DFT-r2SCAN predicts that a Ga DB (As_2O back-bonded) near Al2O3/GaAs(001) with Ga termination (0.8 Å into the GaAs from interface 1, the upper cation-terminated (001) face of GaAs against Al2O3, total charge 0, reaction: among the atoms of Ga-H + H′2, a step that breaks Al-H and H-H and forms Ga-H and H-H) (remark: one path at one site in one model; the start was held apart, and is no minimum; not checked against measurements) has an energy of the initial state relative to the neutral passivated site alone and H2 in the gas of 1.67 eV.